Computed values

Crystal	Space group	Method	Result
NOCl2	P-1	r²SCAN+D3	E_form -0.10 eV/atom
ScZr2CS2	P63mc, no. 186	PBEsol	magnetization M 0.00 μ_B/atom
Cs2PbBr4Cl2	I4/mmm	r²SCAN+rVV10	average volume per atom 34.1 Å3/atom
BiNiO3	R3c, no. 161	r²SCAN+U	calculated density 9.06 g/cm³; energy above the lowest-energy combination of other phases 74 meV per atom; DOS(EF) 0.15 per eV per atom